Calculated properties

compound; case; functional; remark; result
pair of neutral Cl and Mn atoms in vacuum; lowest-lying state found, measured from the free-atom dissociation limit; scalar-relativistic PBE0; not checked against measurements; "interaction potential at an internuclear distance of 0.2 Å 8140.3 eV; interaction potential at an internuclear distance of 0.25 Å 5154.9 eV; interaction potential at an internuclear distance of 0.3 Å 3374.3 eV; interaction potential at an internuclear distance of 0.35 Å 2295.6 eV; interaction potential at an internuclear distance of 0.4 Å 1605.3 eV; interaction potential at an internuclear distance of 0.45 Å 1151.0 eV"
an isolated pair of neutral In and Ba atoms; lowest electronic state found, relative to the separate atoms; scalar-relativistic r2SCAN; not checked against measurements; "interaction potential at an internuclear distance of 2.4 Å 1.094 eV; interaction potential at an internuclear distance of 2.6 Å -0.242 eV; interaction potential at an internuclear distance of 2.8 Å -0.917 eV"